compound, system, method, remark, result
"Co_3 on hydroxylated monoclinic HfO2(-111) (2.3 terminal, 2.3 bridging OH per nm²)", "lowest total energy among the structures sampled, no cluster-surface reaction", r2SCAN+rVV10, this method missed its lab check; rests on an intact structure that is metastable against reacting with the surface, "Eb = [n E_adatom/slab − E_cluster/slab − (n − 1) E_slab]/n 0.78 eV; detachment energy of one atom to an isolated adatom 1.18 eV; per-atom atomization energy of the supported cluster, to free atoms and the bare surface 2.89 eV"
a-SiO2 capped with 2.1 trimethylsiloxy and 2.1 OH groups per nm², "surface C atom (bonded to 3 H, and to C of the adsorbate; 1.0 Å below the adsorbate-free surface's top heavy atom) beside reacted tBuCOOH (turned into C6H13O2 (with CH3 from the slab, on Si)), adsorbed at an areal density of 0.69/nm²", r2SCAN+rVV10, "one small patch, and a learned potential made the glass; the surface is metastable, as it has a lower form; other products may be lower", bond length d(C-H) 1.09 Å; C–C_ads bond length 1.52 Å